Simulation summary

Formula, Case, Method, Remark, "log10(s_r) at 300 °C, with s_r the reactive sticking coefficient without blocking by the layer"
the reaction Ir(cod)(Cp)* → Ir(cyclo[CCH2CH2CHCHCH2CH2CH])(Cp)* + H* on Ir(211) precovered with 7.7 O per nm², "1.82 nm² cell, cod: 1,5-cyclooctadiene", harmonic transition-state theory on optB88-vdW//rev-vdW-DF2, "the same calculation in rev-vdW-DF2 missed its lab check on clean surfaces' barriers; the barrier may be too high, as the path starts above the reactants' lowest state; the barrier may be too low, as DFT didn't follow the whole path; any barrier to entering the layer is left out; DFT didn't follow the whole path; may be too fast, as any rise to the separated fragments isn't counted", -0.1